Simulation summary

According to r²SCAN, monoclinic Tl2Zr3Se6(001) surface [C2/m, No. 12] has a surface energy γ of 0.14 J/m^2.
At the r²SCAN+rVV10 level, monoclinic CaZn2Te3 [Cc, No. 9] shows a magnetic moment per atom of 0.00 μB/atom.